Computed values

## monoclinic Sr2GaGeN (space group P21/m, No. 11)
r²SCAN+rVV10 results
volumetric mass density: 4.78 g/cc
decomposition energy (negative if stable): -53 meV per atom
cohesive energy: 4.00 eV/atom

## irarsite (IrAsS) (space group P213, No. 198)
HSE06 with spin-orbit coupling where it matters, at 300 K results
valence-band DOS effective mass md* from HSE06: 1.77 m_e

## trigonal Co4Ni7Cu (space group P-3m1, No. 164)
DFT-r2SCAN results
computed VBM–CBM gap: 0.0 eV

## tetragonal Fe2Pt(102) (space group I4/mmm, No. 139)
DFT-r2SCAN results
surface formation energy: 1.9 J m⁻²

## tetragonal Ag2MgSiS4 (space group I-42m, No. 121)
r²SCAN+rVV10 results
formation energy per atom: -0.8 eV/atom

## orthorhombic Li5CuAl2 (space group Pbam, No. 55)
DFT-r2SCAN results
G-modulus: 20 GPa
elastic modulus: 50 GPa

## sarcopside-type Ni3(PO4)2
DFT-HSE06 results
remark: without scattering by spins
a-axis lattice thermal conductivity at 300 K (BTE, HSE06): 5.91 W m⁻¹ K⁻¹
bb component of the lattice thermal conductivity tensor at 300 K (BTE with HSE06 force constants): 8.61 W m⁻¹ K⁻¹
lattice thermal cond. κ_latt ∥ c (T = 300 K, HSE06, Boltzmann eq.): 6.69 W m⁻¹ K⁻¹
mean phonon thermal conductivity κph at 300 K for isotopically pure material (Boltzmann transport, HSE06): 7.12 W m⁻¹ K⁻¹
lattice thermal conductivity (LTC) along the highest-LTC direction, HSE06-BTE, 300 K: 8.61 W m⁻¹ K⁻¹

## hexagonal MoCo3(11-24) (space group P-6m2, No. 187)
DFT-r2SCAN results
surface formation energy: 2.2 J m⁻²